First-principles data

PBEsol run on Ti3Co2Au3 (P-62m), (10-10) surface, 11.8 Å thick film finished: E_surf = 2.6 J m-2
HSE06 run on Rh3Pt7 (C2/m), (100) surface, 13.7 Å thick film finished: computed VBM–CBM gap = 0.0 eV
HSEsol+SOC run on La2Os4Ga3CuC2 (I4mm) (remark: doubtful: it includes the strain energy of another functional's geometry) finished: alloy formation enthalpy from the P4/mmm parent compounds LaOs2Ga2C and LaOs2Cu2C = -63.49 meV/atom
PBEsol run on Y3Ag2Al (P-3m1), neutral Ag vacancy, 36-atom cell, from the pure elements finished: E_f = 1.3 eV
PBEsol run on SrIrCuZn (R3m) (remark: without LO-TO splitting) finished: highest Γ-point phonon frequency = 245 cm⁻¹
r2SCAN run on chalcopyrite CuGaTe2, Zr at the Cu position (Zr(Cu)), 1 in every 8 substituted finished: a = 6.106 angstrom, cell length c = 12.17 angstrom, ⟨d⟩ from the doped site to its 4 NNs = 2.806 angstrom, atomic volume change ΔΩ/Ω0 = 3.775 %
PBEsol+DMFT run on Pt4Ni3Ga (I4/mmm) finished: maximum long-time d-shell magnetic moment in the paramagnetic phase = 0.375 μ_B, maximum instantaneous local moment of a d shell = 1.061 μ_B, QP mass enhancement = 1.752
r2SCAN run on IrAgBi2O8 (P2/m), neutral O vacancy (site 2 of 3), 24-atom cell finished: maximum host-atom displacement = 0.384 angstrom
r2SCAN run on ordered Hf0.5Zr0.5N (Pmmn), (010) surface, 9.0 Å thick film finished: E_surf = 1.7 J m-2
SevenNet-l3i5+D3(BJ) (machine-learned potential) run on Mg3Cd3S2Se4 (P3m1), neutral Se interstitial (Se(i)), 36-site supercell, all Δμ = 0 relative to the elemental phases finished: E_f = 1.3 eV
HSEsol run on NdPtIn (P-62m) finished: computed VBM–CBM gap = 0.0 eV
LAK run on Hg3SSe2 (Cmc21), (100) surface, 19.2 Å film (remark: doubtful: it includes the strain energy of another functional's geometry) finished: E_surf = 0.2 J m-2